First-principles data

ordinary Si–Si bond in the vicinity of the Si(001)/SiO2 interface, 0.2 Å into the amorphous SiO2 from interface 2, total charge 0, reaction: Si-Si + HCl → Si-Cl + H-Si by RPBE (remark: one path at one site in one model; an end point may not be fully relaxed; more than one step, with one saddle converged; not checked against measurements) => energy of the transition state with respect to the neutral site plus free HCl 3.57 eV